First-principles data

Task: estimate the r²SCAN result for AgIn3Ga (Cmce, #64).
Answer: Bader partial charge averaged over Ag sites -0.39 e, Bader partial charge averaged over In sites 0.19 e and Bader partial charge averaged over Ga sites -0.17 e

Task: estimate the r2SCAN+U result for Fe3Pu(BO3)4 (C2).
Answer: Bader partial charge averaged over Fe sites 2.02 e, Bader partial charge averaged over Pu sites 2.25 e, Bader partial charge averaged over B sites 2.42 e and Bader partial charge averaged over O sites -1.50 e

Task: estimate the r²SCAN result for K2(H3PO4)(SeO4) (Pc, #7).
Answer: Bader partial charge averaged over K sites 0.90 e, Bader partial charge averaged over H sites 0.67 e, Bader partial charge averaged over P sites 3.87 e, Bader partial charge averaged over Se sites 2.95 e and Bader partial charge averaged over O sites -1.33 e

Task: estimate the r²SCAN result for VGa12Al6 (R-3, #148).
Answer: Bader partial charge averaged over V sites 0.48 e, Bader partial charge averaged over Ga sites -0.46 e and Bader partial charge averaged over Al sites 0.84 e

Task: estimate the r2SCAN+rVV10 result for C4O2SCl4 (C2/c, #15).
Answer: Bader partial charge averaged over C sites 0.10 e, Bader partial charge averaged over O sites -1.33 e, Bader partial charge averaged over S sites 2.73 e and Bader partial charge averaged over Cl sites -0.11 e

Task: estimate the r²SCAN result for V13Rh3 (Amm2, #38).
Answer: Bader partial charge averaged over V sites 0.32 e and Bader partial charge averaged over Rh sites -1.41 e

Q: What does r²SCAN give for Ag8Te2S (C2/m, #12)?
A: The Bader partial charge averaged over Ag sites is 0.18 e, the Bader partial charge averaged over Te sites is -0.32 e and the Bader partial charge averaged over S sites is -0.76 e.

Q: What does r²SCAN give for Ba8Pt4Au (Cm, #8)?
A: The Bader partial charge averaged over Ba sites is 1.04 e, the Bader partial charge averaged over Pt sites is -1.81 e and the Bader partial charge averaged over Au sites is -1.09 e.

Task: estimate the r2SCAN+rVV10 result for Ca6As2N (P21/c).
Answer: Bader partial charge averaged over As sites -2.30 e and Bader partial charge averaged over N sites -2.07 e

Task: estimate the r2SCAN+rVV10 result for CsTl2LaCl6 (R3).
Answer: Bader partial charge averaged over Cs sites 0.88 e, Bader partial charge averaged over Tl sites 0.75 e, Bader partial charge averaged over La sites 2.11 e and Bader partial charge averaged over Cl sites -0.75 e

Q: What does r²SCAN give for Sr2Zn2Si3 (Cmcm, #63)?
A: The Bader partial charge averaged over Sr sites is 1.31 e, the Bader partial charge averaged over Zn sites is 0.03 e and the Bader partial charge averaged over Si sites is -0.89 e.

Q: What does r²SCAN give for LuZn3 (Pnma, #62)?
A: The Bader partial charge averaged over Lu sites is 1.57 e and the Bader partial charge averaged over Zn sites is -0.52 e.

Q: What does r²SCAN give for Ba2CuAu6Ga (R-3m, #166)?
A: The Bader partial charge averaged over Ba sites is 1.41 e, the Bader partial charge averaged over Cu sites is 0.25 e, the Bader partial charge averaged over Au sites is -0.62 e and the Bader partial charge averaged over Ga sites is 0.67 e.

Q: What does r²SCAN give for La4Mg3Al (P4/mmm)?
A: The Bader partial charge averaged over La sites is 0.77 e, the Bader partial charge averaged over Mg sites is -0.56 e and the Bader partial charge averaged over Al sites is -1.42 e.

Task: estimate the r²SCAN result for Sr3Ca6Mg (P2_1/m, #11).
Answer: Bader partial charge averaged over Sr sites 0.80 e, Bader partial charge averaged over Ca sites 0.07 e and Bader partial charge averaged over Mg sites -2.84 e

Task: estimate the r2SCAN+rVV10 result for Fr2NaInBr6 (Fm-3m, #225).
Answer: Bader partial charge averaged over Fr sites 0.87 e, Bader partial charge averaged over Na sites 0.87 e, Bader partial charge averaged over In sites 1.56 e and Bader partial charge averaged over Br sites -0.70 e